We ran r2SCAN+rVV10 on a neutral Sn atom on Si's site in Si(110):H (simulation cell of area 1.25 nm²) and found that its mean length of the Sn atom's bonds to the host (in the top atomic layer) is 2.55 Å, its mean length of the Sn atom's bonds to the host (in the second atomic layer) is 2.55 Å, its mean length of the Sn atom's bonds to the host (in the third atomic layer) is 2.54 Å, its mean length of the Sn atom's bonds to the host (in the fourth atomic layer) is 2.53 Å and its mean length of the Sn atom's bonds to the host (in the sixth atomic layer) is 2.53 Å.